* Yb(OH)2Cl [P2_1/m, monoclinic]: HSE06 calculated monolayer band gap 4.04 eV
* Ni0.917Cu0.083Nb2O6 [Pbcn, orthorhombic], random substitutional alloy: r²SCAN+U volume 11.2 Å3/atom
* L12-ordered Mn3Ir(100) surface, outermost layer 2 Mn, subsurface MnIr: r²SCAN WF 4.29 eV
* Sr3CaHf4O12 [Pm, monoclinic], V(Hf), 2c position, (x, y, z) = (0.49, 0.25, 0.97): HSE06 (remark: further charges may be stable) (4+/0) CTL above the VBM 1.45 eV, (4+/0) CTL below the CBM 4.45 eV, (0/4-) CTL above the VBM 1.84 eV, (0/4-) CTL below the CBM 4.07 eV
* InAl7N8 [Cm], N vacancy, site 4b at 0.03 0.27 0.19: r²SCAN with HSE06 band edges (remark: further charges may be stable) zero-phonon line (ZPL) for hole capture at q = 0 3.78 eV, structural relaxation energy after a defect of charge 0 captures a hole 0.70 eV, ⟨ħω⟩ (h⁺ capture, initial q = 0) 65 meV, lower bound on the electron–phonon coupling strength (Huang–Rhys S) for hole capture at defect charge 0 10.7, crossing-point barrier for nonradiative multiphonon hole capture by the center in charge state 0 3.40 eV, vertical emission energy for radiative hole capture by the 0 state 3.08 eV
* La2SnS5 [Pbam, orthorhombic], Sn(S), Wyckoff position 4g (0.19, 0.07, 0): r²SCAN with HSE06 band edges (remark: further charges may be stable) no. of unpaired e⁻ (charge +4) 0.00, no. of unpaired e⁻ (charge +3) 1, no. of unpaired e⁻ (charge +2) 0.00, no. of unpaired e⁻ (charge 0) 0.00
* brownmillerite Sr2In2O5(010) surface, outermost layer a half layer of O, subsurface O: r²SCAN vertical relaxation of surface oxygen (negative towards the centre of the slab) -0.39 Å
* monoclinic HfO2 [P21/c], In on Hf's site next to Mg on Hf's site: PBE0 (remark: the host may rearrange around In_Hf–Mg_Hf(0)) (0/-) CTL above the VBM 1.37 eV
* Hf2ON2 [I4/mmm, tetragonal], V(Hf): r²SCAN with HSE06 band edges (remark: further charges may be stable) (4+/2+) CTL above the VBM 0.33 eV, (4+/2+) CTL below the CBM 2.69 eV, (2+/3-) CTL above the VBM 1.30 eV, (2+/3-) CTL below the CBM 1.73 eV, (3-/4-) CTL above the VBM 1.65 eV, (3-/4-) CTL below the CBM 1.37 eV
* CuNb13O33 [C2/m], interstitial O: r²SCAN with HSE06 band edges (remark: further charges may be stable; By its imaginary polar vibration the perfect crystal would distort at 0 K, and these numbers are for the undistorted form) zero-phonon line (ZPL) for hole capture at q = -2 1.51 eV, structural relaxation energy after a defect of charge -2 captures a hole 0.78 eV, vertical emission energy for radiative hole capture by the -2 state 0.72 eV, free-to-bound emission linewidth at 300 K (hole capture in charge state -2) 0.56 eV
* HgZn3Te4 [Pmn2_1, orthorhombic], Te(i): r²SCAN+rVV10 with HSE06 band edges PL FWHM (300 K, electron capture, initial charge +1) 0.29 eV
* Al2SiO(110) surface [I-42d, tetragonal], outermost layer Al, subsurface SiO: r²SCAN E_surf 0.74 J/m²
* PtO2N2 [R-3m], N vacancy, in equilibrium with the phases into which the crystal would decompose: r²SCAN+rVV10 with HSE06 band edges E_form (E_F at midgap) 3.14 eV
* NiTi2O5 [Cmcm, orthorhombic]: r²SCAN+U calculated minimum direct band gap 2.52 eV
* IrSbTe [P2_13, cubic], As(Te): r²SCAN with HSE06 band edges (0/-) CTL above the VBM 0.01 eV, (0/-) CTL below the CBM 1.25 eV
* beta-NaFeO2-type CdGeN2(110) surface, outermost layer CdN, subsurface Cd, from the bulk band edges: HSE06 electron affinity χ 3.57 eV